Computed values

r2SCAN+rVV10 gives RuO4 adsorbed on OCH3-functionalized α-cristobalite SiO2(101) (4.9 groups nm⁻²) (lateral cell area: 1.63 nm²) a change in the cell's dipole moment on adsorption (positive if its positive end points outward) of -0.23 e Å, a zero-point correction to the adsorption energy of 0.02 eV and a harmonic entropy of adsorption (250 °C, 1 bar) of -142 J/(mol K).

transition-state theory on rev-vdW-DF2//r2SCAN+rVV10 predicts that acetone adsorbed on amorphous HfO2 with 6.7 OH/nm² (1.19 nm² supercell, gas pressure 10 Pa) (remark: not checked against measurements; one patch of a glass that a learned potential made) has a log10 of the equilibrium fractional coverage by the intact molecule, ignoring reactions (250 °C) of -5.2.

optB88-vdW//r2SCAN+rVV10 predicts that tetrakis(dimethylamido)hafnium adsorbed on a full inhibitor layer of imidazole (bound by imidazole → C3H3N2* + ½ H2; 6.1 per nm²) on bare W(110) (1.48 nm² cell) (remark: not checked against measurements) has a molecular adsorption energy (negative if bound) of -0.86 eV.

transition-state theory on optB88-vdW//r2SCAN+rVV10 predicts that the reaction [C6H6N]* + ZrCp(NMe2)3 → NMe2* + [C6H6N]Zr(C5H5)(NMe2)2 (ZrCp(NMe2)3 = (cyclopentadienyl)tris(dimethylamido)zirconium) at a full inhibitor layer of aniline (bound by aniline → C6H6N* + ½ H2; 4.5 per nm²) on pristine TiN(100) (1.78 nm² supercell, gas pressure 10 Pa) (remark: not checked against measurements; from a constrained structure, not a true saddle; its electronic state is in doubt; the final products' energy is unknown; with estimated vibrations) has a log10 of the net rate per site in s⁻¹, ignoring competing reactions (150 °C) of -67.3, a log10 of the net rate per site in s⁻¹, ignoring competing reactions (250 °C) of -55.8 and a log10 of the net rate per site in s⁻¹, ignoring competing reactions (350 °C) of -47.9.